Crystal & Symmetry & Case & Functional & Frequency of the lowest Γ-point optical mode (negative values denote imaginary frequencies) [1/cm] \\
\hline
Bi$_3$InS$_6$ & R3m, no. 160 & +4.5% equibiaxial strain in (0001) & PET-MAD-S 1.6+D3(BJ) (machine-learned potential) & 17.87 \\
CuAu-ordered copper indium sulfide & P$\bar{4}$m2, no. 115 & +1% equibiaxial strain in (001) & r2SCAN meta-GGA & 66.36 \\